compound	space group	case	theory	optical transition energy (median) [eV]
Mg2Ta2O7	C2/m	-0.5% uniaxial strain along [100]	HSE06+BSE	9.000
SbGaO₂Se	P4mm, #99	+0.75% biaxial strain in the (001) plane	DFT-r2SCAN	4.758